formula & system & theory & remark & result \\
\hline
non-crystalline Ga-Zn oxide of metal composition Ga:Zn = 1:5 & Ga atom (bonded to 4 O; 3.55 Å from the defect) at an O vacancy (charge +2; the missing O was bonded to 2 Ga and 1 Zn; nearest metals Zn at 2.3 Å, Ga at 2.9 Å, Ga at 2.9 Å, Zn at 3.0 Å and Zn at 3.2 Å) & r²SCAN & such values missed their lab check; a learned potential made the glass; includes a lasting rearrangement of the glass & ⁷¹Ga quadrupole coupling constant (C_Q) 11.8 MHz; electric-field-gradient (EFG) asymmetry η 0.56 \\
non-crystalline In-Ga oxide of metal composition In:Ga = 3:1 & Ga atom (neighbours O at 1.82, 1.85 and 1.87 Å; H at 1.57 Å; nearest metal In at 3.24 Å; 1.57 Å from the defect) at interstitial H (charge -1; as H on metal; nearest metals Ga at 1.6 Å, In at 2.4 Å, In at 3.1 Å, In at 3.3 Å and Ga at 3.6 Å) & HSE06 on r²SCAN geometries & such values missed their lab check; a learned potential made the glass; usually not the lowest form at this charge; includes a lasting rearrangement of the glass & ⁷¹Ga quadrupole coupling constant (C_Q) -16.9 MHz; electric-field-gradient (EFG) asymmetry η 0.69 \\
non-crystalline Ga-Zn oxide of metal composition Ga:Zn = 1:1 & Ga atom (bonded to 4 O; 2.43 Å from the defect) at interstitial H (charge -1; as a hydroxyl; nearest metals Ga at 2.4 Å, Ga at 2.6 Å, Zn at 2.7 Å, Ga at 2.8 Å and Ga at 2.8 Å) & LAK on r²SCAN geometries & such values missed their lab check; a learned potential made the glass; metals trap two of the electrons & ⁷¹Ga quadrupole coupling constant (C_Q) 19.9 MHz \\
amorphous Ga-Zn oxide (Ga:Zn = 5:1) & Ga atom (bonded to 5 O at 1.83 to 2.19 Å), defect-free, quenched sample 4 & HSE06 on r²SCAN geometries & such values missed their lab check; a learned potential made the glass & ⁷¹Ga quadrupole coupling constant (C_Q) 20.2 MHz \\
amorphous In-Ga oxide (In:Ga = 1:5) & Ga atom (bonded to 4 O at 1.82 to 1.90 Å) (the higher in coupling of 2 such), defect-free, quenched sample 7 & r²SCAN & such values missed their lab check; a learned potential made the glass & ⁷¹Ga quadrupole coupling constant (C_Q) 22.9 MHz; electric-field-gradient (EFG) asymmetry η 0.21 \\
amorphous InGaZnO_x (In/Ga/Zn molar ratio 3/2/1) & Ga atom (bonded to 6 O; 3.91 Å from the defect) at an O vacancy (charge 0; the missing O was bonded to 1 In, 2 Ga and 1 Zn; nearest metals Ga at 1.8 Å, In at 1.8 Å, Zn at 2.5 Å, Ga at 2.5 Å and Ga at 3.5 Å) & LAK on r²SCAN geometries & such values missed their lab check; a learned potential made the glass & ⁷¹Ga quadrupole coupling constant (C_Q) 15.8 MHz \\
amorphous InGaZnO_x (In/Ga/Zn molar ratio 4/1/1) & Ga atom (bonded to 4 O; 3.44 Å from the defect) at an O vacancy holding one H (charge -1; as H on metal; the missing O was bonded to 4 In; nearest metals In at 1.8 Å, In at 2.1 Å, In at 2.5 Å, In at 2.5 Å and Ga at 3.4 Å) & LAK on r²SCAN geometries & such values missed their lab check; a learned potential made the glass; it may ionize in a larger cell; metals trap two of the electrons, and in HSE06 such forms are almost never as stable as charge +1 & ⁷¹Ga quadrupole coupling constant (C_Q) 10.7 MHz \\
amorphous In-Ga-Zn oxide (In:Ga:Zn = 2:3:1) & Ga atom (bonded to 4 O; 3.96 Å from the defect) at interstitial H (charge +1; as a hydroxyl; nearest metals Zn at 2.3 Å, Zn at 2.4 Å, Ga at 2.4 Å, Ga at 2.5 Å and In at 3.0 Å) & HSE06 on r²SCAN geometries & such values missed their lab check; a learned potential made the glass & ⁷¹Ga quadrupole coupling constant (C_Q) 22.3 MHz \\
non-crystalline Ga-Zn oxide of metal composition Ga:Zn = 2:1 & Ga atom (bonded to 4 O; to 5 O without the defect; 3.70 Å from the defect) at interstitial H (charge +1; as a hydroxyl; nearest metals Ga at 2.4 Å, Ga at 2.5 Å, Zn at 2.5 Å, Ga at 2.6 Å and Ga at 3.4 Å) & HSE06 on r²SCAN geometries & such values missed their lab check; a learned potential made the glass; includes a lasting rearrangement of the glass & ⁷¹Ga quadrupole coupling constant (C_Q) 20.0 MHz \\
amorphous InGaZnO_x (In/Ga/Zn molar ratio 5/1/6) & Ga atom (bonded to 5 O; to 4 O without the defect; 2.53 Å from the defect) at interstitial H (charge -1; as a hydroxyl; nearest metals Ga at 2.4 Å, In at 2.5 Å, Ga at 2.5 Å, Zn at 2.6 Å and Zn at 2.6 Å) & LAK on r²SCAN geometries & such values missed their lab check; a learned potential made the glass; it may ionize in a larger cell; metals trap two of the electrons, and in HSE06 such forms are almost never as stable as charge +1; includes a lasting rearrangement of the glass & ⁷¹Ga quadrupole coupling constant (C_Q) -18.5 MHz \\
amorphous Ga2O3 & Ga atom (bonded to 4 O; 2.44 Å from the defect) at interstitial H (charge -1; as a hydroxyl; nearest metals Ga at 2.4 Å, Ga at 2.5 Å, Ga at 2.6 Å, Ga at 2.6 Å and Ga at 2.9 Å) & HSE06 on r²SCAN geometries & such values missed their lab check; a learned potential made the glass; metals trap two of the electrons; includes a lasting rearrangement of the glass & ⁷¹Ga quadrupole coupling constant (C_Q) -17.3 MHz \\
non-crystalline In-Ga oxide of metal composition In:Ga = 1:2 & Ga atom (neighbours O at 1.87, 1.90, 1.93, 2.01 and 2.01 Å; nearest metal Ga at 2.80 Å; 2.31 Å from the defect) at interstitial H (charge +1; as a hydroxyl; nearest metals Ga at 2.3 Å, In at 2.7 Å, Ga at 3.1 Å, In at 3.3 Å and Ga at 3.3 Å) & LAK on r²SCAN geometries & such values missed their lab check; a learned potential made the glass & ⁷¹Ga quadrupole coupling constant (C_Q) -20.6 MHz; electric-field-gradient (EFG) asymmetry η 0.61 \\
amorphous In-Ga oxide (In:Ga = 2:1) & Ga atom (bonded to 5 O; 3.18 Å from the defect) at interstitial H (charge +1; as a hydroxyl; nearest metals In at 2.5 Å, In at 2.6 Å, In at 2.8 Å, Ga at 2.8 Å and In at 3.1 Å) & HSE06 on r²SCAN geometries & such values missed their lab check; a learned potential made the glass & ⁷¹Ga quadrupole coupling constant (C_Q) 16.8 MHz \\
amorphous In-Ga-Zn oxide (In:Ga:Zn = 2:1:1) & Ga atom (bonded to 5 O; 2.67 Å from the defect) at interstitial H (charge -1; as a hydroxyl; nearest metals Zn at 2.6 Å, Ga at 2.7 Å, In at 2.7 Å, In at 2.7 Å and Zn at 3.1 Å) & r²SCAN & such values missed their lab check; a learned potential made the glass; it may ionize in a larger cell; metals trap two of the electrons, and in HSE06 such forms are almost never as stable as charge +1 & ⁷¹Ga quadrupole coupling constant (C_Q) 14.6 MHz; electric-field-gradient (EFG) asymmetry η 0.45 \\
non-crystalline In-Ga oxide of metal composition In:Ga = 1:1 & Ga atom (bonded to 4 O at 1.82 to 1.86 Å), quenched structure 8, no defects & HSE06 on r²SCAN geometries & such values missed their lab check; a learned potential made the glass & ⁷¹Ga quadrupole coupling constant (C_Q) 17.1 MHz \\
amorphous In-Ga-Zn oxide (In:Ga:Zn = 1:4:1) & Ga atom (bonded to 4 O; to 5 O without the defect; 2.31 Å from the defect) at an O vacancy with one H 3.1 Å away (charge -1; as H on metal; the missing O was bonded to 3 Ga; the metals nearest to the vacant site are Ga at 1.6 Å, Ga at 2.3 Å, Ga at 2.6 Å, Ga at 3.0 Å and Zn at 3.2 Å) & HSE06 on r²SCAN geometries & such values missed their lab check; a learned potential made the glass; it may ionize in a larger cell; metals trap two of the electrons, and in HSE06 such forms are almost never as stable as charge +1; includes a lasting rearrangement of the glass & ⁷¹Ga quadrupole coupling constant (C_Q) 22.7 MHz \\
amorphous Ga-Zn oxide (Ga:Zn = 1:2) & Ga atom (neighbours O at 1.89, 1.96, 1.98 and 2.08 Å; H at 1.63 Å; nearest metal Ga at 2.96 Å; 1.63 Å from the defect) at an O vacancy with one H 3.9 Å away (charge -1; as H on metal; the missing O was bonded to 1 Ga and 3 Zn; the metals nearest to the vacant site are Zn at 1.5 Å, Zn at 1.6 Å, Zn at 1.8 Å, Zn at 2.0 Å and Zn at 3.3 Å) & HSE06 on r²SCAN geometries & such values missed their lab check; a learned potential made the glass; metals trap two of the electrons, and in HSE06 such forms are almost never as stable as charge +1 & ⁷¹Ga quadrupole coupling constant (C_Q) -26.1 MHz; electric-field-gradient (EFG) asymmetry η 0.62 \\
amorphous InGaZnO4 cooled from the melt at 3 K/ps & Ga atom (neighbours O at 1.77, 1.78 and 1.78 Å; nearest metal Ga at 3.05 Å; 2.4 Å from the defect) at an O vacancy (charge +2; the missing O was bonded to 1 In, 1 Ga and 1 Zn; nearest metals In at 2.1 Å, Ga at 2.4 Å, Zn at 2.7 Å, Ga at 3.6 Å and Ga at 3.7 Å) & LAK on r²SCAN geometries & such values missed their lab check; a learned potential made the glass; includes a lasting rearrangement of the glass & ⁷¹Ga quadrupole coupling constant (C_Q) 60.4 MHz; electric-field-gradient (EFG) asymmetry η 0.14 \\
amorphous InGaZnO_x (In/Ga/Zn molar ratio 1/3/6) & Ga atom (bonded to 4 O; 3.60 Å from the defect) at an O vacancy with one H 2.3 Å away (charge -1; as H on metal; the missing O was bonded to 1 Ga and 3 Zn; the metals nearest to the vacant site are Ga at 1.5 Å, Zn at 1.7 Å, Zn at 1.7 Å, Zn at 2.6 Å and In at 3.4 Å) & r²SCAN & such values missed their lab check; a learned potential made the glass; metals trap two of the electrons, and in HSE06 such forms are almost never as stable as charge +1 & ⁷¹Ga quadrupole coupling constant (C_Q) -11.8 MHz; electric-field-gradient (EFG) asymmetry η 0.80 \\
amorphous In-Ga-Zn oxide (In:Ga:Zn = 1:3:2) & Ga atom (bonded to 4 O; 3.58 Å from the defect) at interstitial H (charge -1; as H on metal; nearest metals Zn at 1.7 Å, Zn at 1.7 Å, Ga at 2.6 Å, Ga at 3.0 Å and Zn at 3.6 Å) & HSE06 on r²SCAN geometries & such values missed their lab check; a learned potential made the glass; usually not the lowest form at this charge & ⁷¹Ga quadrupole coupling constant (C_Q) 20.9 MHz \\
amorphous In-Ga-Zn oxide (In:Ga:Zn = 1:1:2) & Ga atom (bonded to 4 O; 3.34 Å from the defect) (the lower in coupling of 2 such) at an O vacancy (charge +2; the missing O was bonded to 2 In and 1 Ga; nearest metals In at 2.3 Å, In at 2.3 Å, Ga at 3.2 Å, Ga at 3.3 Å and Ga at 3.3 Å) & HSE06 on r²SCAN geometries & such values missed their lab check; a learned potential made the glass; includes a lasting rearrangement of the glass & ⁷¹Ga quadrupole coupling constant (C_Q) 13.6 MHz \\